- MoReSi4 (101) (space group P4/mmm, #123): r2SCAN γ_surf 1.21 J/m²
- KHTe2O6F2 (space group P1, #1): HSE06 calculated minimum direct band gap 3.55 eV, calculated energy gap including spin-orbit interaction 3.55 eV